First-principles data

In2AlNAs2 (P3m1)
functional: GGA-PBEsol
elastic stiffness coefficient c33: 150.0 GPa
elastic stiffness coefficient c44: 25.05 GPa
Hill-averaged Poisson ratio: 0.326
Vickers hardness H_V from an empirical formula: 4.396 GPa
longitudinal acoustic velocity (polycrystalline average): 4.576 km s⁻¹
polycrystalline shear wave velocity: 2.327 km s⁻¹

CaZnGa (P6_3/mmc)
functional: HSE
bulk modulus K: 45 GPa